Calculated properties

1. interstitial H near the interface of orthorhombic HfO2(100) on amorphous SiO2, 0.8 Å into the amorphous SiO2 from interface 2, bonded to 1 O at charge +1, bonded to 2 Hf at charge -1: HSE06 (remark: one site in one model; a metastable level; the H stays a proton, with its electrons on the stack's own atoms; its depth differs with its charge; this method missed its lab check; includes rebonding) vertical level above valence band of orthorhombic HfO2 (charge -1 to 0) 0.84 eV, relaxation energy after the vertical transition (charge -1 to 0) 2.34 eV, mass-weighted displacement ΔQ between the charge states (0/-1) 8.6 amu^½ Å